| Compound | Case | Method | Ionization energy [eV] |
|---|---|---|---|
| t-HfO2(100) surface | thickness t = 5.3 Å | HSE06@PBE | 5.90 |